hexagonal mercury sulfide (HgS) in P6$_{3}$mc, no. 186, (10$\bar{1}$0) face, 7.4 Å slab; r2SCAN+D3(BJ); calculated lowest direct bandgap 0.772 eV; vs measured: bulk HgS (P3121): band gap 2.0 eV (red form)
B20-type manganese monogermanide, (001) face, 7.1 Å slab; DFT-PBE; net magnetic moment μ 1.2 μB/atom